{"compound": "α-cristobalite SiO2(101) surface with 4.9 single silanol groups per nm²", "system": "band of the bend of OH bonded to Si (mixed with the Si-O stretch of OH bonded to Si; motion of the slab's own bonds; 2 modes per cell) at the reacting site before the step O-H* + SiMe2(NMe2)2 → O-SiMe2(NMe2)* + HNMe2, 1.6 nm² surface cell", "method": "rev-vdW-DF2", "remark": "such values missed their lab check in r2SCAN+rVV10", "harmonic wavenumber (intensity-weighted mean) [cm-1]": 976}